Ag2CsNaSe2 (P-3m1) / PBEsol / shear modulus (Hill average): 15.92 GPa / Young's modulus (Hill average): 41.31 GPa / elastic constant C11: 83.84 GPa / elastic constant C12: 37.54 GPa / elastic constant C13: 23.27 GPa / elastic constant C33: 28.06 GPa
SrCa2SSe2 (Immm), -2.4% biaxial strain in the (001) plane / HSE06 / calculated smallest direct gap: 3.484 eV / energy relative to the unstrained cell: 10.65 meV/atom / mean in-plane stress, positive in tension: -2.762 GPa